DFT results

KAgH2 in C2/m by AM05 => volume 19.5 Å³ per atom
Au2Cu in I4/mmm by BEEF-vdW => volume 16.6 Å³ per atom